{"formula": "triclinic Mg7PtMo16O56", "sg": "#1", "xc": "HSE06", "theoretical band gap [eV]": 3.21}
{"formula": "trigonal LaCu2AlS4", "sg": "#152", "xc": "HSE06", "theoretical band gap [eV]": 2.04}
{"formula": "trigonal SrBi2O6", "sg": "#162", "measured": "optical gap 2.0 eV (diffuse reflectance)", "xc": "HSE06", "theoretical band gap [eV]": 2.92}
{"formula": "chalcopyrite CdGeAs2", "sg": "I-42d", "case": "start: r²SCAN", "measured": "band gap 0.53 eV (chalcopyrite, 298 K)", "xc": "GW (G0W0@r2SCAN)", "theoretical band gap [eV]": 0.41}
{"formula": "BaYCuSe3", "sg": "Pnma", "xc": "r2SCAN", "theoretical band gap [eV]": 1.02}
{"formula": "orthorhombic MgZnSiO4", "sg": "#62", "xc": "HSE06", "theoretical band gap [eV]": 5.21}
{"formula": "tetragonal Cu6SeS2", "sg": "#92", "xc": "HSE06", "theoretical band gap [eV]": 1.55}
{"formula": "K8Na2In2OS7", "sg": "P1", "xc": "HSE06", "theoretical band gap [eV]": 3.43}